DFT results

HISS run on oxygen vacancy (V_O) close to the interface between amorphous La2O3 and amorphous SiO2, 1.8 Å into the amorphous La2O3 from interface 1 (remark: one site in one model; shallow levels aren't counted; the defect moves or rebonds away from this site; a lower structure may be missing) finished: energetically favored charge state with the Fermi level at the top of the valence band of amorphous La2O3 = 2 e, thermodynamically stable charge state for EF at the a-La2O3 CBM = 0.00 e
TASK run on oxygen-vacancy–hydrogen complex near the interface of an amorphous La2O3 film on amorphous HfO2, 0.5 Å into the amorphous HfO2 from interface 1 (remark: one site in one model; shallow levels aren't counted; the passivant doesn't stay bonded at the defect; includes a wider rearrangement of the stack) finished: energetically favored charge state with the Fermi level at the top of the valence band of amorphous La2O3 = 3 e, thermodynamically stable charge state for EF at the a-La2O3 CBM = -1 e